We ran RPBE on orthorhombic Sc3OsC4 (Immm) (remark: not checked against measurements; the lattice has imaginary phonons at 295 K in one or more functionals) and found that its specific Sharvin conductance, (001) plane is 0.185 ×10¹⁵ S/m², its specific Sharvin conductance, (100) plane is 0.300 ×10¹⁵ S/m², its specific Sharvin conductance, (010) plane is 0.655 ×10¹⁵ S/m², its specific Sharvin conductance, (110) plane is 0.468 ×10¹⁵ S/m², its specific Sharvin conductance, (101) plane is 0.298 ×10¹⁵ S/m² and its specific Sharvin conductance, (011) plane is 0.621 ×10¹⁵ S/m².